DFT results

* reactant-side complex (gas-phase silylation, PtCl2(CO)2 + Si2Cl6 → Pt(SiCl3)Cl(CO)2 + SiCl4), in the singlet electronic state: ωB97X-D3(BJ) interatomic distance R(Pt-Cl) for the bond cleaved during the reaction 2.29 angstrom, Mayer bond order (MBO) of the Pt–Cl bond cleaved during the reaction 0.80, interatomic distance for the Si–Si bond that undergoes cleavage 2.31 angstrom, Mayer bond order of the silicon–silicon bond that breaks during the reaction 0.90, d(Pt–Si) for the bond formed by the reaction 4.46 angstrom, Mayer bond order of the new Pt–Si bond made by the reaction 0.00